With HSE06 hybrid DFT, we obtain for Na7AgSi8O8N8 (P1) a calculated energy gap including spin-orbit interaction of 4.54 eV.